bixbyite Y₂O₃, F(O), net spin 1 μB at charge 0 and 0 μB at charge -1, in a metastable form at charge 0 by DD-r2SCAN (remark: it has rearranged away from the named sites) -> transition level above valence band (0/-1) 5.46 eV, transition level below conduction band (0/-1) 1.35 eV
a-Hf₂Si₂O₅N₂, reaction Si-N + HCl → Si-Cl + H-N of one molecule with one Si-N bond, at one 1.72 Å bond picked as typical, with the attacked Si bonded to 2 O and 2 N, and the leaving N to 3 Si at angles of 109° and 128° to the bond by transition-state theory on r2SCAN+rVV10 (remark: not checked against measurements; a learned potential made the glass; other bonds change too; may be several orders of magnitude too high; the search is unsure in glasses with a metal; includes the molecule's move from another atom, where it may react more easily; the attacked bond doesn't fully break; no tunnelling or back reaction) -> log10 of the rate constant in s⁻¹ (once the molecule is beside the bond, 25 °C) 10.5
tungsten (110) surface, bare before adsorption, with 7.1 × 10¹⁴ I atoms/cm² adsorbed, 0.85 nm² cell by r2SCAN+rVV10 -> mean Bader charge before the modification (surface W bonded to 1 I of the added atoms) -0.07 e, mean Bader charge after the modification (surface W bonded to 1 I of the added atoms) 0.15 e, mean length of the intact back bonds to W before the modification (surface W bonded to 1 I of the added atoms) 2.717 Å, mean length of the intact back bonds to W after the modification (surface W bonded to 1 I of the added atoms) 2.724 Å
intermediate in the aqueous cleavage of the Si-Si bond of SiH(SiH3)2-SiH3 (a cluster model of silicon) by HF2⁻, 4 further explicit waters, etchant at 1 mol/L, associative path; at this point: adduct by B3LYP-D4/C-PCM -> Si-Si distance (bond to the leaving group) 2.342 Å, Si-F distance (new bond) 1.940 Å, angle between the new bond and the bond to the leaving group 91 degrees
amorphous In-Ga-Zn oxide (In:Ga:Zn = 1:3:2), O atom (neighbours Zn at 1.93 Å (which has 4 O), Zn at 1.96 Å (4 O), Ga at 2.00 Å (5 O), Ga at 2.08 Å (5 O); 2.51 Å from the defect) at interstitial H (charge -1; as H on metal; nearest metals Ga at 1.6 Å, Zn at 2.3 Å, Zn at 2.4 Å, Ga at 2.7 Å and Zn at 3.1 Å) by HSE06 on r2SCAN geometries (remark: such values missed their lab check; a learned potential made the glass; usually not the lowest form at this charge) -> quadrupole coupling C_Q of ¹⁷O 2.28 MHz, field-gradient asymmetry η 0.79
surface-fluorinated monoclinic HfO₂(-111) (F coverage: 18.3 atoms/nm²), ligand transfer F* + Htfac → tfac* + HF (tfac = trifluoroacetylacetonate), which hands tfac to a top Hf atom (originally bonded to 5 F and 3 O), 1.31 nm² cell by transition-state theory on ωB97M-V//r2SCAN+rVV10 (remark: r2SCAN+rVV10 missed its lab check on barriers; the barrier may be largely the molecule's release from another site; the starting site has a lower form; the surface is metastable, as it has a lower form) -> log10 of the rate of crossing the barrier in s⁻¹ (from the gas at 1 Torr, per free site, 150 °C) -5.6, log10 of the rate of crossing the barrier in s⁻¹ (from the gas at 1 Torr, per free site, 250 °C) -4.6, log10 of the rate of crossing the barrier in s⁻¹ (from the gas at 1 Torr, per free site, 350 °C) -3.9, log10 of the rate constant of crossing the barrier in s⁻¹ (from the adsorbed state, 150 °C) -5.0, log10 of the rate constant of crossing the barrier in s⁻¹ (from the adsorbed state, 250 °C) -1.6, log10 of the rate constant of crossing the barrier in s⁻¹ (from the adsorbed state, 350 °C) 0.7
MgF₂(110) surface, ligand transfer F* + HBr → Br* + HF, which hands Br to a top Mg atom (originally bonded to 5 F), 1.58 nm² cell by r2SCAN+rVV10 (remark: the ligand ends on another atom) -> Br-Mg distance in the product between the atoms that were meant to bond 3.91 Å
V_N defect in the interface region of HfO₂ on GaN(0001), 4.1 Å into the GaN from interface 1, the Ga face, (0001), of GaN against HfO2, at a site bonded to 4 Ga by DFT-HSE06 (remark: one site in one model; a metastable level; this method missed its lab check) -> vertical level above valence band of GaN (charge +2 to +1) 1.47 eV, relaxation energy after the vertical transition (charge +2 to +1) 0.98 eV, vertical level above valence band of GaN (charge +1 to +2) -0.29 eV, relaxation energy after the vertical transition (charge +1 to +2) 0.78 eV, mass-weighted displacement ΔQ between the charge states (+2/+1) 3.8 amu^½ Å
paraguanajuatite (Bi₂Se₃), Sn(Bi) by DFT-HSE06 (remark: a further charge may be stable; this method missed its lab check) -> highest stable charge 1 e, lowest stable charge -1 e
Si, nearest-neighbor Naᵢ–Au(Si) pair, charge -1, spin 1/2, about C1 symmetry, nucleus: Si with 4 Si at 2.33 to 2.36 Å, 5.94 Å from the atom with the most spin by DD-PBE0 on HSE06 geometries -> net spin on the atom (in its Voronoi cell) 0.028 electrons
a-Si₂N₂O terminated by NH₂ (1.7 nm⁻²), OH (3.4 nm⁻²) and NH (3.4 nm⁻²), O atom (in O2; bonded to O; accepting an H bond from N) of reacted O3 (split into O2 (on Si) and H2NO (with NH2 from the slab, with no bond to the surface)), coverage 0.85 per nm² by HSE06 ΔSCF on r2SCAN+rVV10 geometries (remark: its lab check passed, but had no case like this; one small patch, and a learned potential made the glass; the surface is metastable, as it has a lower form; other products may be lower; less sure, as electrons probably drifted into a level that the hole pulls down) -> core-level O 1s binding energy (from the vacuum level of the adsorbate-free surface, calibrated to one measured line) 536.91 eV, core-level O 1s binding-energy shift (relative to the substrate's own line) 0.59 eV
bare In0.5Ga0.5As(110), etch step CH3F(g) → CH3 (on 1 As) + F (on 1 Ga) (CH3F breaking its C-F bond), 1.46 nm² cell by transition-state theory on rev-vdW-DF2//r2SCAN+rVV10 (remark: not checked against measurements; the alloy is an ordered stand-in) -> log10 of the rate of crossing the barrier in s⁻¹ (from the gas at 1 Torr, per free site, 25 °C) -3.3, log10 of the rate of crossing the barrier in s⁻¹ (from the gas at 1 Torr, per free site, 250 °C) -1.2, log10 of the rate of crossing the barrier in s⁻¹ (from the gas at 1 Torr, per free site, 600 °C) 0.2, log10 of the rate constant of crossing the barrier in s⁻¹ (from the adsorbed state, 25 °C) 0.4, log10 of the rate constant of crossing the barrier in s⁻¹ (from the adsorbed state, 250 °C) 4.7, log10 of the rate constant of crossing the barrier in s⁻¹ (from the adsorbed state, 600 °C) 7.1
bare Pt(111) surface, ordered monolayer of the sulfonic acid C18H38O3S (R-SO3H → RSO3* + ½ H2, R = octadecyl), 4.28 molecules per nm², 2 per cell by r2SCAN+rVV10 on rev-vdW-DF2 geometries (remark: this kind of calculation missed its lab check; such changes were mostly too negative; includes a rearrangement of the surface) -> change in work function on coating -1.42 eV
Ru (P6₃/mmc, #194), pair of substitutional manganese atoms on the Ru sublattice, 96-site supercell, 4.69 Å apart, on lattice sites 4.69 Å apart, sharing 2 host neighbours, antiparallel moments by DFT-r2SCAN (remark: this method missed its lab check on indium's pairs in Cu and Ag; the functionals find different magnetic states; this functional magnetizes the host in some of these cells, perhaps spuriously) -> binding energy (positive if they attract) 0.037 eV
gaseous MoPhF5, name: pentafluoro(phenyl)molybdenum by G0W0@ωB97X-D3(BJ)//ωB97X-D3(BJ) (remark: not checked against measurements) -> binding energy of occupied level 7 (counted from the highest, with levels of like energy grouped) 14.1 eV, binding energy of occupied level 8 (counted from the highest, with levels of like energy grouped) 14.5 eV, binding energy of occupied level 9 (counted from the highest, with levels of like energy grouped) 15.0 eV, binding energy of occupied level 10 (counted from the highest, with levels of like energy grouped) 15.0 eV, binding energy of occupied level 11 (counted from the highest, with levels of like energy grouped) 15.3 eV, binding energy of occupied level 12 (counted from the highest, with levels of like energy grouped) 15.5 eV
baddeleyite (ZrO₂), Ni(Zr), charge +2, spin 1, about C1 symmetry, nucleus: Zr with 7 O at 2.03 to 2.38 Å, 2.38 Å from the atom with the most spin by DD-PBE0 on HSE06 geometries (remark: hardly checked against measurements for such a metal; a lower, rearranged state exists; the isotropic part is numerically unsure by about 3 MHz; the isotropic part lacks core polarization) -> isotropic ⁹¹Zr hyperfine coupling a 8.09 MHz
bare tetragonal SrTiO3(001), TiO2-ended, ordered monolayer of the phosphonic acid C8H19O3P (R-PO(OH)2 → RPO3H* + H*, R = octyl, H* on a surface anion) by BEEF-vdW on rev-vdW-DF2 geometries (remark: this kind of calculation missed its lab check; at one density or more, a proton has passed between the heads, so the equation gives their average form) -> packing density with the lowest energy per molecule (out of 2.2, 3.3 and 4.95) 3.30 molecules/nm²
H_i defect in amorphous Sn-Zn oxide, cation ratio Sn:Zn = 1:1, 155-atom sample no. 2 by DFT-HSE06 (remark: a learned potential made the glass; not checked against measurements; the RPA puts such levels lower in energy) -> transition level below conduction band (+1/-1, between each charge's most stable site) -0.55 eV
monoclinic Ga₂O₃, nearest-neighbor In(Ga)–Fe(Ga) pair, charge 0, spin 5/2, on the Ga site with 6 O at a mean 2.00 Å and the Ga site with 6 O at a mean 2.00 Å, about C1 symmetry, nucleus: Fe with 6 O at 1.94 to 2.12 Å, part of the defect and with the most spin by DD-PBE0 on HSE06 geometries (remark: transition-metal guests' couplings missed their lab check; the orbital term is left out, and may be large) -> isotropic ⁵⁷Fe hyperfine coupling a -21.3 MHz, axial ⁵⁷Fe hyperfine coupling b (A∥ = a + 2b) 0.07 MHz
HfO₂ with the monoclinic P21/c structure and dual cation substitution by Ca (3.12%) and W (3.12%), stress-free, one quasi-random Hf30CaWO64 cell by DFT-PBEsol (remark: not checked against measurements) -> calculated band gap (counting any defect levels) 2.3 eV
surface-fluorinated α-Al₂O₃(0001), 10.2 F nm⁻², ligand transfer F* + GaCl3 → Cl* + GaFCl2, which hands Cl to a top Al atom (originally bonded to 2 O and 2 F), 1.37 nm² cell by r2SCAN+rVV10 (remark: this method missed its lab check on barriers; a higher saddle may lie on the way; the starting site has a lower form) -> activation barrier (from the adsorbed state) 0.45 eV, transition-state energy (relative to the separated reactants) -0.71 eV, reverse barrier (from the adsorbed products) 0.21 eV
zirconium boride ZrB₂ (P6/mmm, #191), Sb dissolved, rich limits set by the pure elements or spontaneous vacancies, ignoring other compounds by DFT-r2SCAN (remark: this method missed its lab check; may not be converged with the cell's size; this route is in doubt) -> equilibrium activation energy of diffusion by Zr vacancies, from its most stable site (Zr-rich) 11.21 eV, equilibrium activation energy of diffusion by Zr vacancies, from its most stable site (B-rich) 6.15 eV
rutile TiO₂, nearest-neighbor Hᵢ–Ga(Ti) pair, charge -1, spin 1/2, about C1 symmetry, nucleus: Ti with 6 O at 1.95 to 2.04 Å, with the most spin by r2SCAN on HSE06 geometries (remark: not checked against measurements) -> quadrupole coupling eQVzz/h of ⁴⁷Ti 7.02 MHz
gas-phase dissociative ionization e⁻ + Co(EtCp)(OH) → Co(EtCp)⁺ + OH + 2 e⁻ by ωB97M-V//ωB97X-D3(BJ) (remark: not checked against measurements) -> thermochemical threshold energy at 0 K 10.74 eV
amorphous phase of In-Ga-Zn-O with 1:3:6 cation stoichiometry, O atom (bonded to 1 In and 3 Zn; 3.81 Å from the defect) at interstitial H (charge -1; as a hydroxyl; nearest metals Zn at 2.6 Å, Zn at 2.6 Å, Zn at 2.6 Å, Ga at 2.7 Å and Zn at 2.7 Å) by HSE06 on r2SCAN geometries (remark: such values missed their lab check; a learned potential made the glass; metals trap two of the electrons, and in HSE06 such forms are almost never as stable as charge +1; includes a lasting rearrangement of the glass; the sign means little, as η is near 1) -> quadrupole coupling C_Q of ¹⁷O 1.46 MHz
aqueous Si(SiH₃)₃–Cl + H2O reaction (Si–Cl cleavage, cluster model of Si following a halogen etch), no further explicit waters, etchant at 1 mol/L, direct path with no adduct by ωB97M-V/C-PCM//B3LYP-D4 (remark: this method missed its lab check; the change with temperature is unreliable) -> log10 of the Eyring rate per bond in s⁻¹ (80 °C, in pure water) -3.4, log10 of the Eyring rate per bond in s⁻¹ (160 °C, in pure water) -1.2
amorphous phase of In-Ga-Zn-O with 3:1:1 cation stoichiometry, O atom (bonded to 3 In and 1 Zn; 3.66 Å from the defect) at an O vacancy holding one H (charge -1; as H on metal; the missing O was bonded to 2 In and 2 Zn; nearest metals Zn at 1.9 Å, In at 2.2 Å, In at 2.3 Å, Zn at 2.3 Å and Zn at 3.0 Å) by DFT-r2SCAN (remark: not checked against measurements; a learned potential made the glass; it may ionize in a larger cell; metals trap two of the electrons, and in HSE06 such forms are almost never as stable as charge +1; without the cell's charged background, about 0.2 eV higher per unit of positive charge; with the core hole its sign may differ) -> initial-state O 1s binding-energy shift (relative to its element's mean in the defect-free film) -0.23 eV, initial-state O 1s binding-energy shift (relative to the same atom without the defect) 0.10 eV
zinc oxide ZnO, nearest-neighbor Si(Zn)–Ag(Zn) pair, in its lowest form at each charge by DFT-HSE06 (remark: not checked against measurements) -> relaxation volume (charge +1, Fermi level at the valence band top) 6.0 Å³, relaxation volume (charge +1, Fermi level at the conduction band bottom) 8.6 Å³, slope of the formation energy with tensile biaxial strain in the (001) plane (charge +1, Fermi level at the valence band top) -82 meV/%, slope of the formation energy with tensile strain under uniaxial stress along [100] (charge +1, Fermi level at the valence band top, minimum over orientations) -41 meV/%, slope of the formation energy with tensile strain under uniaxial stress along [100] (charge +1, Fermi level at the valence band top, maximum over orientations) -13 meV/%
amorphous Ga-Zn oxide (Ga:Zn = 5:1), O atom (neighbours Ga at 1.84 Å (which has 5 O), Ga at 1.85 Å (3 O), Zn at 2.04 Å (5 O); 3.39 Å from the defect) at an O vacancy with two H 2.3 and 2.4 Å away (charge +1; as H2; the missing O was bonded to 3 Ga; the metals nearest to the vacant site are Ga at 1.7 Å, Ga at 2.6 Å, Ga at 2.8 Å, Ga at 2.9 Å and Ga at 3.4 Å) by DFT-r2SCAN (remark: not checked against measurements; a learned potential made the glass; this form is never the stable one in HSE06) -> isotropic ¹⁷O hyperfine coupling -65.2 MHz, principal ¹⁷O hyperfine value (smallest in size) -51.8 MHz, principal ¹⁷O hyperfine value (middle in size) -52.3 MHz, principal ¹⁷O hyperfine value (largest in size) -91.6 MHz
α-cristobalite SiO₂(101) surface with 2.4 OSi(CH3)3 and 2.4 OH groups per nm², C atom (in CH2O; bonded to 2 H and O, and to C of the surface) of reacted HCHO (turned into C2H5O (with CH3 from the slab, on Si)), coverage 0.61 per nm² by HSE06 ΔSCF on r2SCAN+rVV10 geometries (remark: its lab check passed, but had no case like this; one of several forms of this termination; other products may be lower) -> core-level C 1s binding energy (from the vacuum level of the adsorbate-free surface, calibrated to one measured line) 291.49 eV
rutile GeO2 (P42/mnm) with Ti on 4.17% of the Ge sites (1.5×10²¹ cm⁻³), periodic array of neutral dopants, at the undoped r2SCAN lattice, no spin-orbit coupling by DFT-r2SCAN (remark: not checked against measurements) -> mean energy of the lowest Ti d level in the conduction band (above the valence band edge) 2.69 eV, bottom of the lowest Ti d level in the conduction band (above the valence band edge) 2.68 eV, top of the lowest Ti d level in the conduction band (above the valence band edge) 2.70 eV, filling of the lowest Ti d level in the conduction band 0.0 %, share on Ti of the lowest Ti d level in the conduction band 85 %
bare Ir(111), Br atom (bonded to Si) of intact adsorbed SiBr4, coverage 0.98 per nm² by RPBE ΔSCF on r2SCAN+rVV10 geometries (remark: its lab check passed, but had no case like this; at best metastable, as a reacted form is lower; a charge-transfer final state, so the main line may lie higher) -> core-level Br 3d5/2 binding energy (from the Fermi level, calibrated to one measured line) 68.78 eV